* ordered Ba0.5Sr0.5Al2O4 (P21): diffusion Monte Carlo on cohesion (with LDA's fixed nodes, against r²SCAN) DMC correction to the cohesive energy -0.02 eV per atom
* (001) CoPd7 surface (I4/mmm): r²SCAN surface energy γ 1.62 J/m^2
* NbZn2Ga (P4/mmm): r²SCAN formation energy -0.31 eV per atom
* Li8PtO6 (R-3): r²SCAN shear modulus 68 GPa, modulus of elasticity 168 GPa